DFT results

RPBE run on orthorhombic Al₂GaAs₃ (#44), (010) slab, 12.2 Å thick finished: ionization potential = 5.0 eV
r2SCAN+D3(BJ) run on ordered BiSbSe₀.₅Te₂.₅, free-standing 2D crystal (remark: doubtful) finished: ionization potential = 5.3 eV
GGA-PBEsol run on rhombohedral ordered CdS₀.₅Se₀.₅ (#160), (11-20) slab, 8.6 Å thick finished: ionization potential = 5.8 eV
r2SCAN+D4 run on CdHgSe2 (P3m1), (11-20) surface, 6.6 Å film finished: ionization potential = 6.0 eV
WC run on rhombohedral ordered In₀.₅Ga₀.₅P₀.₅As₀.₅ (#160), (11-20) slab, 8.1 Å thick finished: ionization potential = 5.0 eV
PBEsol+D3 run on rhombohedral ordered GaTe₀.₅Se₀.₅ (#160), free-standing 2D crystal, 1 layer thick (remark: doubtful) finished: ionization potential = 5.1 eV
PBE+D3 run on monoclinic BiSbTe₃ (#12), free-standing 2D crystal, 2 layers thick finished: ionization potential = 5.0 eV
HSE03 run on trigonal ordered Cd₀.₅Zn₀.₅O (#156), (11-20) slab, 10.1 Å thick finished: ionization potential = 6.5 eV